DFT results

Within PBEsol, a (010)-oriented MoW surface (space group Cmme, No. 67) (film thickness 8.9 Å) is found to have a surface energy γ of 3.32 J/m^2.
The (110) surface of Pb2CdSeTe2 (space group C2/m) (8.3 Å film) was studied in LDA (remark: doubtful: it includes the strain energy of another functional's geometry), where its surface energy γ equals 0.38 J/m^2.
The (11-20) surface of BaNi2Ge (space group R-3m) (8.2 Å film) was studied in vdW-DF (remark: doubtful: it includes the strain energy of another functional's geometry), where its surface energy γ equals 0.96 J/m^2.
Within HSE06, a (010)-oriented Ca₂Fe₂Ge₂N surface (space group C2/m, No. 12) (film thickness 3.9 Å) (remark: doubtful: it includes the strain energy of another functional's geometry) is found to have a surface energy γ of 1.30 J/m^2.
Within HSE06, a (110)-oriented Hf₂Ir₃Mg surface (space group P4/mmm, No. 123) (film thickness 8.9 Å) (remark: doubtful: it includes the strain energy of another functional's geometry) is found to have a surface energy γ of 1.95 J/m^2.
The (100) surface of Rb2CuAuCl6 (space group I4/mmm) (3.5 Å film) was studied in r2SCAN, where its surface energy γ equals 0.18 J/m^2.
a (100)-oriented Nb₄Si₃Ta surface (space group I4/mcm, No. 140) (film thickness 10.0 Å) was studied in r2SCAN+SOC (remark: doubtful: it includes the strain energy of another functional's geometry), where its surface energy γ equals 2.66 J/m^2.
a (100)-oriented MgTe₅Y₄ surface (space group I4/m, No. 87) (film thickness 9.6 Å) was studied in mBEEF (remark: doubtful: it includes the strain energy of another functional's geometry), where its surface energy γ equals 0.39 J/m^2.